DFT results

When HfTi4N5 (R-3m) is calculated with PET-OMAD-S (machine-learned potential), the bulk modulus is 263 GPa.
When intermetallic TiTaAl₂ (Pmmm) is calculated with PBEsol, the bulk modulus is 143 GPa.
When Cl substituting for O (4-fold site) in HfZr2TiO8 (Fmm2) (1 in 16) is calculated with PBE, the net spin moment of the cell is 1 μB and the largest spin moment on one atom is 0.780 μB.
We ran r2SCAN on the (10-10) surface of Mg3Zn2CdTe6 (P31m) (6.7 Å film) and found that its ionization potential is 5.92 eV.